Calculated properties

Q: What does r2SCAN molecular dynamics give for one impact of a neutral 50 eV Ar atom on rearranged amorphous SiO2 with F (0 K slab, normal-incidence trajectory whose line lies 0.81 Å from F at the top and 1.47 Å from Si 1.3 Å under the top) (remark: one trajectory, not a mean; a learned potential made the glass)?
A: The maximum depth d_max of Ar below the topmost host atom (negative above it) is 5.19 Å, the distance of closest approach between the projectile and any F atom is 1.45 Å, the distance of closest approach between the projectile and any H atom is 3.06 Å, the distance of closest approach between the projectile and any O atom is 1.85 Å and the distance of closest approach between the projectile and any Si atom is 1.75 Å.

Task: estimate the RPBE molecular dynamics result for one impact of a neutral 25 eV Ar atom on fluorinated monoclinic HfO2(-111), with 18.3 F per nm², after adding 3.1 HF per nm² (vertical incidence, aimed 0.1 Å from the highest Hf, line passing 0.82 Å from an F at z = +1.7 Å and 0.10 Å from an Hf at z = 0 (z up from the top), slab 0 K) (remark: not checked against measurements; one trajectory, not a mean).
Answer: maximum depth d_max of Ar below the topmost host atom (negative above it) -1.60 Å and largest recoil energy over all atoms of the slab 12.12 eV

Task: estimate the r2SCAN molecular dynamics result for one impact of a neutral 15 eV Ar atom on single layer of WSe2 (incident along the normal, aimed at a point 0.1 Å from the highest W atom, on a line that passes 1.84 Å from Se at the top and 1.87 Å from Se at the top, slab at 0 K) (remark: one trajectory, not a mean).
Answer: maximum depth d_max of Ar below the topmost host atom (negative above it) -0.74 Å, distance of closest approach between the projectile and any Se atom 2.15 Å, distance of closest approach between the projectile and any W atom 2.43 Å, largest recoil energy imparted to any one selenium atom of the target 1.62 eV and largest recoil energy imparted to any one tungsten atom of the target 1.55 eV

Q: What does PBEsol molecular dynamics give for one impact of a neutral 75 eV Ar atom on initially adsorbate-free p(2×2) asymmetric-dimer Si(100) slab with F added at an areal density of 13.5 nm⁻² (at normal incidence onto a 0 K slab, aimed 0.1 Å from the highest Si, flight line 1.30 Å from F (height 0.8 Å above the top) and 1.50 Å from F (height 0.6 Å above the top)) (remark: not checked against measurements; one trajectory, not a mean)?
A: The maximum depth d_max of Ar below the topmost host atom (negative above it) is -0.79 Å and the largest recoil energy over all atoms of the slab is 44.55 eV.